r²SCAN predicts that C2ScTi in P63/mmc, hexagonal has a quadrupole coupling size (Ti) of 18.8 MHz, a highest NQR line (Ti) of 4.02 MHz, a field gradient Vzz (C) of 2.91 ×10²¹ V/m² and a field gradient's asymmetry (C) of 0.00. r²SCAN gives ErNi5Si3 in Pnma, orthorhombic a nearest neighbours (Ni–Si) of 2.23 Å and a nearest neighbours (Er–Si) of 2.88 Å. r²SCAN + spin-orbit coupling predicts that K2NiF4-type Ca2O4Si has a r2SCAN gap with the coupling of 4.92 eV. r²SCAN gives CoGeSc in P-62m, hexagonal a formation energy of -0.7 eV/atom. r²SCAN gives Ca2Pt4Ga3As in P-4m2 a field gradient Vzz (Ca) of 1.53 ×10²¹ V/m², a field gradient's asymmetry (Ca) of 0.55, a quadrupole coupling size (Ca) of 1.51 MHz, a highest NQR line (Ca) of 0.313 MHz, a field gradient Vzz (As) of -5.05 ×10²¹ V/m² and a field gradient's asymmetry (As) of 0.00. r²SCAN gives TaNiZn in Pmma a colour CIELAB (L*) of 79, a colour CIELAB (a*) of 1, a colour CIELAB (b*) of 0.00 and a colour CIELAB (C*) of 1. r²SCAN predicts that IrLaSc in Pnma, orthorhombic has a nearest neighbours (Sc–Ir) of 2.63 Å and a nearest neighbours (La–Ir) of 2.70 Å. r²SCAN predicts that AsNaS2 in P21/c, monoclinic has an elastic constant (C46) of -1.7 GPa. r²SCAN predicts that LuZn3 in Pnma has a unscreened plasma energy of free electrons of 4.18 eV, a least unscreened plasma energy over polarisations of 3.40 eV, a lowest plasmon of 13.90 eV, a plasmonic quality −ε1/ε2 at 633 nm of 0.26, a sunlight absorbed by an opaque piece of 38 % and a daylight through a 10 nm film of 22 %. HSE predicts that Mg8Mn3O11 in R-3m, rhombohedral has a calculated least direct gap of 4.12 eV. r²SCAN+rVV10 gives C13H9BCl3N in P-1 an energy above hull of 174 meV/atom, a cohesive energy of 5.23 eV/atom and a density of 1.64 g/cm³. r²SCAN gives MoRh5Pt2 in Pbam a resistivity times mean free path along worst axis of 10.9 ×10⁻¹⁶ Ω m². r²SCAN gives Ag4LaY in Cmmm, orthorhombic a mean Bader charge (La) of 1.42 e, a mean Bader charge (Y) of 1.66 e and a mean Bader charge (Ag) of -0.77 e. r²SCAN shifted to the HSE06 gap gives Al2Ba3N4 in Pnna, orthorhombic a refractive index at 589 nm (along a) of 2.50, a refractive index at 589 nm (along b) of 2.48 and a refractive index at 589 nm (along c) of 2.54. r²SCAN+rVV10 gives SSe5Sn4 in C2/m, monoclinic a bulk modulus of 36 GPa. r²SCAN+rVV10 predicts that C8H8Ag2CoN6O11 in P-1, triclinic has a volume of 10 Å³/atom. r²SCAN+U gives orthorhombic CrO4V in Cmcm, orthorhombic an electron mass (along c) of 2.2 m_e, an electron mass (along b) of 2.8 m_e and an electron mass (along a) of 4.1 m_e. r²SCAN+U+rVV10 predicts that Cl4MgMn in R-3m, rhombohedral has a formation energy of -1.9 eV/atom. r²SCAN+rVV10 shifted to the HSE06 gap gives IrI4 in C2/m a refractive index at long wavelengths of 2.46, an electronic permittivity of 6.06, a refractive index at 589 nm of 2.86, a birefringence at long wavelengths of 0.377, a birefringence at 589 nm of 0.628 and an onset of direct absorption at 1 per μm of 2.38 eV. r²SCAN+rVV10 shifted to the HSE06 gap predicts that NaRbSe3 in Cmc21, orthorhombic has a refractive index at 589 nm (along a) of 3.06, a refractive index at 589 nm (along b) of 2.13 and a refractive index at 589 nm (along c) of 3.12. r²SCAN predicts that Ge2N2O in Imm2, orthorhombic has a shear modulus of 59.1 GPa, a Young's modulus of 144 GPa, a Poisson ratio of 0.22, a density of 4.56 g/cm³, a hydrostatic bulk modulus of 78.3 GPa and a universal anisotropy index of 2.7. r²SCAN gives ScTi3C2S2 in P3m1 a bulk modulus of 173 GPa. GW (G₀W₀@r²SCAN) gives alumotantite (AlO4Ta) a calculated least direct gap of 5.64 eV, a quasiparticle weight at valence top of 0.77, a quasiparticle weight at conduction bottom of 0.81, a calculated band gap with spin-orbit coupling of 5.48 eV and a calculated least direct gap with spin-orbit coupling of 5.61 eV. r²SCAN+U predicts that MnO6SnSr2 in Fm-3m, cubic has an electron density of states mass of 0.48 m_e, an effective density of conduction states at 300 K of 8.2e+18 per cm³, a distance to the next conduction band of its spin of 0.69 eV, a hole mass of 1.8 m_e, a hole density of states mass of 3.6 m_e and an effective density of valence states at 300 K of 1.7e+20 per cm³.